DFT results

When the band of the skeletal bend at C bonded to O, two Ru and W (mixed with the skeletal bend at Ru bonded to C, O and 9 Ru; the 3rd highest in wavenumber of 3 such; one mode per cell) at the reacting site before the step W(CO)5* → W(CO)4* + CO* (earlier: W(CO)6 dissociates at its bond to CO) on bare Ru(0001) surface (in-plane cell area of 1.0 nm²) is calculated with r2SCAN+rVV10 (remark: not checked against measurements), the infrared intensity (per cell, field normal to the surface) is 2.3 km/mol.